Calculated properties

amorphous Ga-Zn-O with Ga:Zn = 2:1, Zn atom (bonded to 4 O; 2.88 Å from the defect) at interstitial H (charge +1; as a hydroxyl; nearest metals Zn at 2.2 Å, Zn at 2.4 Å, Zn at 2.5 Å, Ga at 2.7 Å and Zn at 2.9 Å) by HSE06 on r2SCAN geometries (remark: such values missed their lab check; a learned potential made the glass; the sign means little, as η is near 1) → ⁶⁷Zn quadrupole coupling C_Q (eQV_zz/h) 13.3 MHz
amorphous InGaZnO4 with a low mass density of 5.24 g cm⁻³, Zn atom (bonded to 4 O; 3.68 Å from the defect) at interstitial H (charge -1; as H on metal; nearest metals In at 1.8 Å, In at 2.8 Å, Ga at 3.0 Å, Zn at 3.2 Å and In at 3.3 Å) by DFT (r2SCAN) (remark: such values missed their lab check; a learned potential made the glass; usually not the lowest form at this charge; includes a lasting rearrangement of the glass) → ⁶⁷Zn quadrupole coupling C_Q (eQV_zz/h) -19.0 MHz, EFG asymmetry parameter η 0.63
amorphous mixed oxide of indium, gallium and zinc in the atomic proportions 1:2:1, Zn atom (bonded to 3 O; to 4 O without the defect; 1.51 Å from the defect) at an O vacancy (charge 0; the missing O was bonded to 1 Ga and 3 Zn; nearest metals Zn at 1.5 Å, Zn at 1.6 Å, Zn at 1.6 Å, Ga at 2.7 Å and In at 3.5 Å) by HSE06 on r2SCAN geometries (remark: such values missed their lab check; a learned potential made the glass; the sign means little, as η is near 1) → ⁶⁷Zn quadrupole coupling C_Q (eQV_zz/h) 22.2 MHz
amorphous In-Zn oxide (In:Zn = 5:1), Zn atom (bonded to 4 O; 3.80 Å from the defect) at interstitial H (charge +1; as a hydroxyl; nearest metals In at 2.4 Å, Zn at 2.5 Å, In at 2.6 Å, Zn at 2.9 Å and In at 3.2 Å) by DFT (r2SCAN) (remark: such values missed their lab check; a learned potential made the glass) → ⁶⁷Zn quadrupole coupling C_Q (eQV_zz/h) 20.9 MHz, EFG asymmetry parameter η 0.70
amorphous In-Zn-O with In:Zn = 1:2, Zn atom (bonded to 4 O; 2.53 Å from the defect) at interstitial H (charge +1; as a hydroxyl; nearest metals Zn at 2.5 Å, Zn at 2.5 Å, In at 2.7 Å, In at 2.9 Å and Zn at 3.1 Å) by DFT (r2SCAN) (remark: such values missed their lab check; a learned potential made the glass; includes a lasting rearrangement of the glass) → ⁶⁷Zn quadrupole coupling C_Q (eQV_zz/h) 25.5 MHz, EFG asymmetry parameter η 0.24
amorphous mixed oxide of indium, gallium and zinc in the atomic proportions 3:1:1, Zn atom (bonded to 4 O; to 5 O without the defect; 3.68 Å from the defect) at interstitial H (charge -1; as H on metal; nearest metals In at 1.8 Å, In at 2.2 Å, Ga at 2.9 Å, In at 3.0 Å and Zn at 3.7 Å) by HSE06 on r2SCAN geometries (remark: such values missed their lab check; a learned potential made the glass; usually not the lowest form at this charge; includes a lasting rearrangement of the glass) → ⁶⁷Zn quadrupole coupling C_Q (eQV_zz/h) 48.4 MHz
amorphous mixed oxide of indium, gallium and zinc in the atomic proportions 4:1:1, Zn atom (neighbours O at 1.89, 1.99 and 2.11 Å; H at 1.66 Å; nearest metal Ga at 2.74 Å; 1.66 Å from the defect) at interstitial H (charge -1; as H on metal; nearest metals Zn at 1.7 Å, In at 2.1 Å, Ga at 2.2 Å, In at 3.2 Å and In at 3.7 Å) by HSE06 on r2SCAN geometries (remark: such values missed their lab check; a learned potential made the glass; usually not the lowest form at this charge; includes a lasting rearrangement of the glass) → ⁶⁷Zn quadrupole coupling C_Q (eQV_zz/h) 32.2 MHz, EFG asymmetry parameter η 0.81
amorphous mixed oxide of indium, gallium and zinc in the atomic proportions 2:1:3, Zn atom (bonded to 5 O at 1.92 to 2.50 Å), undefected host, quenched structure no. 1 by HSE06 on r2SCAN geometries (remark: such values missed their lab check; a learned potential made the glass) → ⁶⁷Zn quadrupole coupling C_Q (eQV_zz/h) -22.8 MHz
amorphous mixed oxide of indium, gallium and zinc in the atomic proportions 1:1:2, Zn atom (bonded to 5 O; 3.28 Å from the defect) at an O vacancy holding one H (charge +1; as H on metal; the missing O was bonded to 2 In and 2 Zn; nearest metals Zn at 1.9 Å, In at 2.1 Å, In at 2.5 Å, Zn at 3.0 Å and Ga at 3.4 Å) by DFT (r2SCAN) (remark: such values missed their lab check; a learned potential made the glass) → ⁶⁷Zn quadrupole coupling C_Q (eQV_zz/h) -27.6 MHz, EFG asymmetry parameter η 0.48
amorphous mixed oxide of indium, gallium and zinc in the atomic proportions 4:2:3, Zn atom (bonded to 4 O at 1.90 to 2.24 Å), undefected host, quenched structure no. 6 by DFT (r2SCAN) (remark: such values missed their lab check; a learned potential made the glass; the sign means little, as η is near 1) → ⁶⁷Zn quadrupole coupling C_Q (eQV_zz/h) 30.4 MHz, EFG asymmetry parameter η 0.91
amorphous In-Zn-O with In:Zn = 1:5, Zn atom (bonded to 4 O; 2.87 Å from the defect) at interstitial H (charge +1; as a hydroxyl; nearest metals Zn at 2.3 Å, Zn at 2.4 Å, Zn at 2.4 Å, Zn at 2.5 Å and Zn at 2.9 Å) by LAK on r2SCAN geometries (remark: such values missed their lab check; a learned potential made the glass; includes a lasting rearrangement of the glass) → ⁶⁷Zn quadrupole coupling C_Q (eQV_zz/h) 12.7 MHz
amorphous In-Zn-O with In:Zn = 1:1, Zn atom (bonded to 4 O at 1.89 to 2.08 Å) (the higher in coupling of 2 such), undefected host, quenched structure no. 2 by DFT (r2SCAN) (remark: such values missed their lab check; a learned potential made the glass) → ⁶⁷Zn quadrupole coupling C_Q (eQV_zz/h) 33.7 MHz, EFG asymmetry parameter η 0.61
amorphous Ga-Zn-O with Ga:Zn = 1:2, Zn atom (bonded to 4 O; 3.42 Å from the defect) at an O vacancy holding one H (charge +1; as H on metal; the missing O was bonded to 1 Ga and 3 Zn; nearest metals Ga at 1.8 Å, Zn at 1.9 Å, Zn at 2.4 Å, Zn at 3.0 Å and Zn at 3.2 Å) by HSE06 on r2SCAN geometries (remark: such values missed their lab check; a learned potential made the glass) → ⁶⁷Zn quadrupole coupling C_Q (eQV_zz/h) 41.4 MHz
amorphous mixed oxide of indium, gallium and zinc in the atomic proportions 5:1:3, Zn atom (bonded to 4 O at 1.94 to 2.06 Å), undefected host, quenched structure no. 4 by r2SCAN with semicore states (remark: such values missed their lab check; a learned potential made the glass) → ⁶⁷Zn quadrupole coupling C_Q (eQV_zz/h) 22.2 MHz
amorphous In-Ga-Zn oxide (In:Ga:Zn = 2:2:1), Zn atom (bonded to 4 O at 1.91 to 2.13 Å), defect-free, quenched sample 5 by DFT (r2SCAN) (remark: such values missed their lab check; a learned potential made the glass) → ⁶⁷Zn quadrupole coupling C_Q (eQV_zz/h) -20.4 MHz, EFG asymmetry parameter η 0.85
amorphous mixed oxide of indium, gallium and zinc in the atomic proportions 2:1:2, Zn atom (bonded to 6 O at 1.95 to 2.46 Å), undefected host, quenched structure no. 4 by DFT (r2SCAN) (remark: such values missed their lab check; a learned potential made the glass) → ⁶⁷Zn quadrupole coupling C_Q (eQV_zz/h) -26.3 MHz, EFG asymmetry parameter η 0.87